Crystal  System  Method  Remark  Result
the aqueous cleavage of the Si-Si bond of SiH(OSiH3)(SiH3)-SiH3 (a cluster model of silicon's native oxide) by water (helped by H3PO4)  3 further explicit waters, etchant at 1 mol/L, associative path  PBE0-D3(BJ)/SMD//B3LYP-D4  this method missed its lab check  Gibbs energy of the reactant complex relative to the separated reactants (25 °C) 21.7 kJ/mol; Gibbs energy of the first transition state relative to the separated reactants (Si-O forms and H transfer, 25 °C) 108.2 kJ/mol; Gibbs energy of the first intermediate relative to the separated reactants (adduct, 25 °C) 93.6 kJ/mol; Gibbs energy of the second transition state relative to the separated reactants (Si-Si breaks, 25 °C) 122.2 kJ/mol; Gibbs energy of the second intermediate relative to the separated reactants (with the bond broken and a new group on the center, 25 °C) 86.4 kJ/mol; Gibbs energy of the product complex relative to the separated reactants (25 °C) -58.3 kJ/mol
one F atom replacing one O atom in amorphous In-Ga-Zn oxide (In:Ga:Zn atomic ratio 10:1:1)  3-fold O site, pre-defect distances 1.86/1.87 Å to Ga and 1.97 Å to Zn  HSE06 (relaxed in HSE06)  a learned potential made the glass; not checked against measurements; one site in one model; includes a lasting rearrangement of the glass  Fermi level, counted upwards from the conduction band minimum, at which the ion takes two electrons and parts into a neutral O vacancy and a distant ion (charge +1) 1.31 eV